Formula & Space group & Case & Functional & Remark & Result & expt. \\
\hline
Cs2SCl4Br2 & I4/mmm & - & DFT (PBEsol) & - & average ε$_{∞}$ 3.929; mean long-wavelength refractive index 1.982; n$_{e}$ − n$_{o}$ 0.123 & - \\
NiFe$_{2}$Mn & I4/mmm & (001) biaxial strain, ε = -1% & HSE12s & doubtful: it relaxed to a cell whose proportions differ from the given one's by over 8% & calculated E$_{gap}$ 0.00 eV & - \\
LaHfNbO6 & P-31c & -0.5% biaxial strain in the (0001) plane & r2SCAN meta-GGA & - & strain-induced change in total energy 0.671 meV/atom; mean biaxial stress (tension positive) -1.506 GPa & - \\
Li$_{2}$RbCsS$_{2}$ & P4mm & - & DFT-LDA & - & electron band mass 0.61 m0 & - \\
LaTeF & P$\bar{6}$m2 & - & DFT (PBEsol) & - & cell volume per atom 23.4 Å^3/atom & - \\
TaRh & P4/mmm & - & HSEsol & - & calculated E$_{gap}$ 0.00 eV & TaRh (phase not stated): band gap 0 eV (a metal, no gap) \\
AlPt$_{2}$TiCa & I$\bar{4}$m2 & - & r2SCAN meta-GGA & - & cell volume per atom 19.3 Å^3/atom & - \\
Bi$_{2}$BeKCs$_{3}$ & R3m & - & DFT (PBEsol) & - & orientationally averaged effective hole mass (harmonic average) 1.403 m0; modulus of rigidity (Hill average) 4.80 GPa; Young's modulus (Voigt–Reuss–Hill average) 12.57 GPa; maximum zone-centre vibrational frequency of the computational cell 649.5 cm⁻¹; mixing energy relative to Cs$_{4}$BeBi$_{2}$ and K$_{4}$BeBi$_{2}$ in the R$\bar{3}$m structure 10.85 meV/atom; Poisson's ratio (Hill) 0.310 & - \\
Pt$_{2}$CsFr$_{3}$H$_{4}$ & Amm2 & - & DFT (PBEsol) & - & average ε$_{∞}$ 5.639; mean long-wavelength refractive index 2.375 & - \\
In$_{2}$Sb & P6$_{3}$/mmc & - & HSE06 hybrid DFT & - & calculated E$_{gap}$ 0.00 eV & - \\
Zn$_{2}$AuZr & Fm$\bar{3}$m & - & HSE06 hybrid DFT & - & calculated E$_{gap}$ 0.00 eV & - \\
Ru$_{2}$ZrHfP$_{2}$ & P$\bar{4}$m2 & - & DFT (PBEsol) & - & K$_{0}$ 176 GPa & - \\
Ca$_{2}$KRbP$_{2}$ & P4mm & - & PET-OMat-S (machine-learned potential) & - & single-crystal elastic constant C44 5.06 GPa; Poisson's ratio (Hill) 0.307; speed of sound (longitudinal, polycrystalline) 4.043 km/s; v$_{t}$ (polycrystal) 2.133 km/s; Debye temperature derived from elastic moduli 222.3 K & - \\
Ga3PAs2 & I-4m2 & +2.4% biaxial strain in the (001) plane & WC & - & strain-induced change in total energy 9.047 meV/atom; mean biaxial stress (tension positive) 2.647 GPa & - \\
Li2LaBiTe4 & P2/m & - & r2SCAN meta-GGA & - & ⟨d$_{NN}$⟩ (La site, 6-fold coordination) 3.222 Å & - \\
GaTiB & P$\bar{6}$m2 & - & r2SCAN meta-GGA & - & DOS within ~0.4 eV of E$_{F}$ 0.214 states/eV per atom; maximum zone-centre vibrational frequency of the computational cell 667.8 cm⁻¹ & - \\
RhRu$_{2}$YB$_{2}$ & Cmmm & - & DFT (PBEsol) & - & electron-phonon resistivity at 300 K 35.3 micro-ohm cm & - \\
CaSr$_{2}$BaSe$_{4}$ & Cmmm & - & PET-OMat-S+D3(BJ) (machine-learned potential) & - & K$_{0}$ 45 GPa & - \\
RhPdBaGe$_{2}$ & I$\bar{4}$m2 & - & DFT (PBEsol) & - & cell volume per atom 21.0 Å^3/atom & - \\
ordered Mg$_{0.25}$Zn$_{0.75}$O & P$\bar{4}$3m & - & DFT (PBEsol) & - & cell volume per atom 11.8 Å^3/atom & - \\
RbKAuP & P21/m & - & rev-vdW-DF2 & - & cell volume per atom 29.2 Å^3/atom & - \\
CdZn2WAs4 & I-42m & - & DFT (PBEsol) & without LO-TO splitting & highest phonon wavenumber at q = 0 (without LO–TO splitting) 273 cm⁻¹ & - \\
ScFrO$_{2}$ & P6$_{3}$/mmc & - & HSE03+SOC & - & lowest optical-branch frequency at the BZ center (negative for an imaginary mode) 34.04 cm⁻¹ & - \\
Zn$_{2}$Hg$_{2}$MgSe$_{5}$ & Imm2 & - & PET-OMAD-S (machine-learned potential) & - & cell volume per atom 25.6 Å^3/atom & - \\
Bi$_{2}$BeK$_{2}$Cs$_{2}$ & R$\bar{3}$m & - & DFT (PBEsol) & - & orientationally averaged effective hole mass (harmonic average) 1.165 m0; modulus of rigidity (Hill average) 2.75 GPa; Young's modulus (Voigt–Reuss–Hill average) 7.65 GPa; single-crystal elastic constant C11 18.39 GPa; single-crystal elastic constant C12 7.33 GPa & - \\
VK$_{2}$Br$_{3}$F & Immm & - & HSE06 hybrid DFT & not the ground state & lowest optical-branch frequency at the BZ center (negative for an imaginary mode) 49.41 cm⁻¹ & - \\
Sc6Cu4AlIn & I4/mmm & - & r²SCAN+rVV10 & - & formation energy -0.37 eV/atom & - \\
Al$_{3}$Cd$_{3}$Sb$_{2}$AsSe$_{3}$ & Cm & - & r2SCAN meta-GGA & - & electron band mass 0.12 m0 & - \\
ZnAu$_{2}$AlBa & I$\bar{4}$m2 & - & HSE06 hybrid DFT & without LO-TO splitting & highest phonon wavenumber at q = 0 (without LO–TO splitting) 222 cm⁻¹ & - \\
ordered PtS$_{0.5}$Se$_{0.5}$Te & Cm & - & HSE06 hybrid DFT & - & calculated E$_{gap}$ 0.00 eV & - \\
orthorhombic InYO$_{3}$ & - & - & DFT (PBEsol) & - & average ε$_{∞}$ 4.664; mean long-wavelength refractive index 2.160 & - \\
YSeCl & F$\bar{4}$3m & - & DD-r²SCANH & - & calculated minimum vertical band gap 3.877 eV; median optical transition energy E$_{med}$ 7.108 eV & - \\